Calculated properties

A15 Ti3Ir was studied in r²SCAN, where its mean density of states in a window of roughly ±0.4 eV centred on E_F equals 1.144 states/eV per atom. Within LDA, Y2CuAu in Fm-3m is found to have a mean density of states in a window of roughly ±0.4 eV centred on E_F of 0.713 states/eV per atom. Within GGA-PBE, a Zr_Ti center (site 2 of 2) in ordered TiSi0.75Ge0.25 in Fmmm (1 out of 16) is found to have a mean density of states in a window of roughly ±0.4 eV centred on E_F of 0.618 states/eV per atom. RuPd2NiGe2 in P-4m2 was studied in GGA-PBE, where its mean density of states in a window of roughly ±0.4 eV centred on E_F equals 0.716 states/eV per atom. Within rev-vdW-DF2, a neutral V_Te center (site 3 of 5) in AlSb2BiTe5 in P3m1 (36-atom simulation cell) is found to have a mean density of states in a window of roughly ±0.4 eV centred on E_F of 0.421 states/eV per atom. A neutral Sc_i center in scandium monotelluride in P63/mmc (32-atom simulation cell) was studied in GGA-PBE, where its mean density of states in a window of roughly ±0.4 eV centred on E_F equals 0.752 states/eV per atom. AuCu2Sn3 in P-1 was studied in GGA-PBEsol, where its mean density of states in a window of roughly ±0.4 eV centred on E_F equals 0.354 states/eV per atom. GeSiCSn in Pm was studied in revTPSS, where its mean density of states in a window of roughly ±0.4 eV centred on E_F equals 0.099 states/eV per atom. Within GGA-PBEsol, Ga substituting for Pt in PtPdSi2 in Pmc21 (1 in 8) is found to have a mean density of states in a window of roughly ±0.4 eV centred on E_F of 0.289 states/eV per atom. Within GGA-PBE, TiCoSi in P31m is found to have a mean density of states in a window of roughly ±0.4 eV centred on E_F of 0.743 states/eV per atom. Within rev-vdW-DF2, a Pb_Ti center (site 1 of 2) in ordered Zr0.25Ti0.75N in C2/m (16.7% Pb-doped) is found to have a mean density of states in a window of roughly ±0.4 eV centred on E_F of 0.343 states/eV per atom. A neutral Cu vacancy in Cu2NF in P-4m2 (32-atom cell) was studied in LDA, where its mean density of states in a window of roughly ±0.4 eV centred on E_F equals 0.407 states/eV per atom. palladium was studied in GGA-PBEsol (remark: doubtful), where its mean density of states in a window of roughly ±0.4 eV centred on E_F equals 1.613 states/eV per atom. ordered W0.5Mo0.5N in P3m1 was studied in AM05, where its mean density of states in a window of roughly ±0.4 eV centred on E_F equals 0.375 states/eV per atom. TiNbSi4 in F222 was studied in GGA-PBEsol, where its mean density of states in a window of roughly ±0.4 eV centred on E_F equals 0.288 states/eV per atom. Within GGA-PBEsol, Bi substituting for Te in ReTe2 in Pa-3 (12.5% Bi) is found to have a mean density of states in a window of roughly ±0.4 eV centred on E_F of 0.899 states/eV per atom. Within r²SCAN, a neutral V_Pt center (5-fold site) in YPt2Si2 in P4/nmm (30-atom simulation cell) (remark: doubtful: the average over energy may be far from the value at the Fermi level itself, and can even change the other way) is found to have a mean density of states in a window of roughly ±0.4 eV centred on E_F of 0.445 states/eV per atom. Within MS2, a neutral v_W center (site 3 of 4) in VW4Ge3Si7 in Cm (30-atom simulation cell) (remark: doubtful: the average over energy may be far from the value at the Fermi level itself, and can even change the other way) is found to have a mean density of states in a window of roughly ±0.4 eV centred on E_F of 0.272 states/eV per atom. Within GGA-PBEsol, a Ge_Bi center (site 2 of 3) in a sheet of In2SbBi (1 out of 6) (remark: doubtful) is found to have a mean density of states in a window of roughly ±0.4 eV centred on E_F of 0.341 states/eV per atom. Within GGA-PBEsol, TaIrCo2 in P4/mmm is found to have a mean density of states in a window of roughly ±0.4 eV centred on E_F of 0.857 states/eV per atom. TeSe in P4/mmm was studied in WC, where its mean density of states in a window of roughly ±0.4 eV centred on E_F equals 0.606 states/eV per atom. Within PBE+D3(BJ), a neutral Se_Te center (next to 3 Mo) in TiMoSe2Te2 in P3m1 (24-atom simulation cell) is found to have a mean density of states in a window of roughly ±0.4 eV centred on E_F of 0.456 states/eV per atom. A freestanding sheet of VWS2Se2 was studied in vdW-DF2 (remark: doubtful), where its mean density of states in a window of roughly ±0.4 eV centred on E_F equals 0.511 states/eV per atom. θ-TaN in P-6m2 was studied in GGA-PBEsol, where its mean density of states in a window of roughly ±0.4 eV centred on E_F equals 0.054 states/eV per atom. Within GFN1-xTB (tight binding), a neutral Mo_i center in TiMoS2Se2 in P3m1 (24-atom simulation cell) is found to have a mean density of states in a window of roughly ±0.4 eV centred on E_F of 0.833 states/eV per atom. Within GGA-PBEsol, TaWN2 in P-6m2 is found to have a mean density of states in a window of roughly ±0.4 eV centred on E_F of 0.396 states/eV per atom. Within SCAN, a neutral V_Al center (next to 6 Al, 2 Ir, 2 Ni and 4 Ru) in Ru3IrNi2Al6 in P4mm (24-atom simulation cell) is found to have a mean density of states in a window of roughly ±0.4 eV centred on E_F of 0.485 states/eV per atom. An In_Mo center (site 1 of 2) in δ-molybdenum mononitride in P63mc (1 out of 16) was studied in r²SCAN (remark: doubtful: the cells may differ in a second way, such as a distortion that only some of them made, so their differences needn't come from the stated change), where its mean density of states in a window of roughly ±0.4 eV centred on E_F equals 0.358 states/eV per atom. Within r²SCAN, a C_B center in T2-V5B2Si (25% C-doped) is found to have a mean density of states in a window of roughly ±0.4 eV centred on E_F of 0.348 states/eV per atom. NbSi2 in P3112 was studied in r²SCAN, where its mean density of states in a window of roughly ±0.4 eV centred on E_F equals 0.308 states/eV per atom. Within r2SCAN+rVV10, an I_Se center (site 1 of 3) in HfPtSe3Te in Pm (8.33% I-doped) is found to have a mean density of states in a window of roughly ±0.4 eV centred on E_F of 0.298 states/eV per atom. A neutral V_In center in rock-salt indium nitride (32-atom simulation cell) was studied in revPBE (remark: doubtful), where its mean density of states in a window of roughly ±0.4 eV centred on E_F equals 0.377 states/eV per atom.